Formula  Space group  Theory  Remark  Enthalpy of formation [eV/atom]
Cs2K3NaH4F2  C2  r2SCAN  -  -1.10
Au₃Ag  P6̄m2, No. 187  PET-MAD-S 1.6 (machine-learned potential)  -  -0.01
ordered Hf₀.₅Zr₀.₅MnFeP₂  C222, No. 21  AM05  -  -1.01
IrNi₇  Fm3̄m, No. 225  HSE06  -  -0.12
cubic perovskite BaNbO₃  Pm3̄m, No. 221  RPA@r2SCAN  doubtful: it includes the strain energy of another functional's geometry  -3.06
Au₂GeTe₃  Imm2, No. 44  MS-B86bl  doubtful: it includes the strain energy of another functional's geometry  -0.06
ordered Cs₀.₅Na₀.₅NbO₃  Pm, No. 6  PBEsol  doubtful: it relaxed to a cell whose proportions differ from the given one's by over 8%  -2.50
Pt₅GeSi₃  Amm2, No. 38  HSE06  doubtful: it includes the strain energy of another functional's geometry  -0.42
CsLiCu2Br4  I222  HSE06  -  -1.21
ordered ZnS₀.₂Se₀.₈  I4̄m2, No. 119  LDA  doubtful: it includes the strain energy of another functional's geometry  -0.69
ordered CoNiAs₀.₇₅P₀.₂₅  I4mm, No. 107  vdW-DF2  -  -0.11
Ti₃Ga  Pmmn, No. 59  PBEsol  -  -0.35
ordered AlSb₀.₂₅P₀.₇₅  P2₁, No. 4  r2SCAN+D3(BJ)-ATM  -  -0.39
TiV₂O₄  Imma, No. 74  optPBE-vdW  doubtful: it includes the strain energy of another functional's geometry  -2.56
In4Ga2P3Sb3  Pmm2  PBEsol  -  -0.12
Ba₃SrCa₂F₆  C2/m, No. 12  HSE06  -  -3.00
Cu₂TiP₂  P3̄m1, No. 164  PBEsol  -  -0.57
B₂PN  R3m, No. 160  r2SCAN  -  -0.34
NaSnN  P6₃mc, No. 186  PET-MAD-S 1.6+D3(BJ) (machine-learned potential)  -  -0.25
TlMgZnBO₃Br₂  R3, No. 146  HSE06  -  -1.94
CaPdAs₂O₆  R3, No. 146  MACE-MPA-0 (machine-learned potential)  -  -1.40
Mg₂PtPd  P4/mmm, No. 123  SCAN  -  -0.93
TaGe  I4₁/amd, No. 141  PBEsol  -  -0.04
ordered Ta₂.₅Nb₀.₅C₂  P4/m, No. 83  PET-OMat-S (machine-learned potential)  -  -0.15